Computed values

Crystal  Space group  Method  Result  expt.
Pt2B  P63/mmc  r2SCAN+rVV10  D$_{calc}$ 17.55 g/cm^3; decomposition energy ΔE$_d$ (compound minus competing phases) 83 meV/atom; atomisation energy per atom 6.37 eV/atom; D(E$_F$) 0.61 per eV per atom  -
tetragonal Rb$_2$(N$_3$)I  I4/mmm, tetragonal  r2SCAN+rVV10  D$_{calc}$ 3.66 g/cm^3; decomposition energy ΔE$_d$ (compound minus competing phases) -6 meV/atom; atomisation energy per atom 3.65 eV/atom  -
trigonal SnTa$_2$O$_6$  P$\bar{3}$1m, trigonal  r2SCAN+rVV10  D$_{calc}$ 7.68 g/cm^3; decomposition energy ΔE$_d$ (compound minus competing phases) 108 meV/atom; atomisation energy per atom 6.82 eV/atom  -
tetragonal YTe$_2$  P4/nmm, tetragonal  r2SCAN+rVV10  D$_{calc}$ 6.58 g/cm^3; decomposition energy ΔE$_d$ (compound minus competing phases) 40 meV/atom; atomisation energy per atom 4.49 eV/atom; D(E$_F$) 0.16 per eV per atom  -
hollandite titanium dioxide  I4/m, tetragonal  r2SCAN meta-GGA  D$_{calc}$ 3.45 g/cm^3; decomposition energy ΔE$_d$ (compound minus competing phases) 65 meV/atom; atomisation energy per atom 6.72 eV/atom  density 3.46 g/cm³ (hollandite TiO2(H)); TiO2 (phase not stated): cohesive energy 435 kcal/mol, or 6.29 eV per atom
orthorhombic LiCo$_2$AlO$_4$  Cmmm, orthorhombic  r2SCAN+U  D$_{calc}$ 4.96 g/cm^3; decomposition energy ΔE$_d$ (compound minus competing phases) 21 meV/atom  -
LaAuGe  P63mc  r2SCAN+rVV10  D$_{calc}$ 9.60 g/cm^3; decomposition energy ΔE$_d$ (compound minus competing phases) -44 meV/atom; atomisation energy per atom 5.01 eV/atom; D(E$_F$) 0.18 per eV per atom  -
Ca2GaSi3  P3m1  r2SCAN meta-GGA  D$_{calc}$ 3.08 g/cm^3; decomposition energy ΔE$_d$ (compound minus competing phases) 40 meV/atom; atomisation energy per atom 3.94 eV/atom; D(E$_F$) 0.28 per eV per atom  -
orthorhombic Ca$_2$Co$_2$AlC  Immm, orthorhombic  r2SCAN meta-GGA  D$_{calc}$ 3.68 g/cm^3; decomposition energy ΔE$_d$ (compound minus competing phases) 117 meV/atom; atomisation energy per atom 4.28 eV/atom; D(E$_F$) 0.59 per eV per atom  -
TlSe-type In$_{0.5}$Ga$_{0.5}$Se  -  r2SCAN+rVV10  D$_{calc}$ 5.62 g/cm^3; decomposition energy ΔE$_d$ (compound minus competing phases) 86 meV/atom; atomisation energy per atom 3.35 eV/atom; D(E$_F$) 0.03 per eV per atom  -
hexagonal Sc$_2$B$_2$Cl  P6$_3$/mmc, hexagonal  r2SCAN+rVV10  D$_{calc}$ 3.76 g/cm^3; decomposition energy ΔE$_d$ (compound minus competing phases) 39 meV/atom; atomisation energy per atom 5.72 eV/atom; D(E$_F$) 0.32 per eV per atom  -
hexagonal ScAuAl  P$\bar{6}$2m, hexagonal  r2SCAN meta-GGA  D$_{calc}$ 8.10 g/cm^3; decomposition energy ΔE$_d$ (compound minus competing phases) -94 meV/atom; atomisation energy per atom 4.49 eV/atom; D(E$_F$) 0.31 per eV per atom  -
monoclinic LiPaP$_2$  P2$_1$/c, monoclinic  r2SCAN+rVV10  D$_{calc}$ 6.53 g/cm^3; decomposition energy ΔE$_d$ (compound minus competing phases) 68 meV/atom; atomisation energy per atom 4.93 eV/atom  -
CrCl2  Pnnm  r2SCAN+rVV10  D$_{calc}$ 3.07 g/cm^3; decomposition energy ΔE$_d$ (compound minus competing phases) -32 meV/atom; atomisation energy per atom 3.57 eV/atom  density 2.88 g/cm³ (298 K), cohesive energy 3.58 eV per atom (heats of formation)
monoclinic lithium metaplumbate (Li$_2$PbO$_3$)  C2/m, monoclinic  r2SCAN meta-GGA  D$_{calc}$ 6.86 g/cm^3; decomposition energy ΔE$_d$ (compound minus competing phases) 8 meV/atom; atomisation energy per atom 3.97 eV/atom  -
trigonal MgAl$_2$Ge$_2$  P$\bar{3}$m1, trigonal  r2SCAN meta-GGA  D$_{calc}$ 3.79 g/cm^3; decomposition energy ΔE$_d$ (compound minus competing phases) -26 meV/atom; atomisation energy per atom 3.46 eV/atom; D(E$_F$) 0.09 per eV per atom  -